First-principles data

4H-silicon carbide, Pt substituting for Si, 4H polytype, hexagonal (h) Si site, charge +2, no free-carrier scattering, averaged over directions | r²SCAN + T-matrix and Boltzmann transport (remark: this method missed its lab check on dopants that give free carriers; the defect's scattering is probably a little low; rough, as it's largely extrapolated to long waves) | phonon heat conductivity for 1 × 10²¹ defects per cubic centimeter at 300 K 36.7 W/(m·K)